Simulation summary

Compound  Case  Functional  Remark  Result
bixbyite indium sesquioxide  Zn–Ga defect pair (Zn_In–Ga_In), charge -1, on the In site with 6 O at 2.18 Å and the In site with 6 O at 2.13 to 2.23 Å, atom: Zn with 6 O at 2.07 to 2.30 Å, part of the defect  r²SCAN  -  net Bader charge on Zn in the ground state 1.35 e
pristine nickel (111) substrate  Zn atom (in C2H5Zn; bonded to C, and to 3 Ni of the surface) of the adsorbed product of the step ZnEt2 → ZnEt* + Et*, surface coverage 1.20 nm⁻²  r²SCAN on r²SCAN+rVV10 geometries  the product may have lower forms  net Bader charge of the zinc atom in the ground state 0.50 e; Bader charge of Zn with the core hole (hole charge included) 0.81 e; gain in QTAIM electron population of the adsorbate due to the core hole (exaggerates the charge transfer) 0.76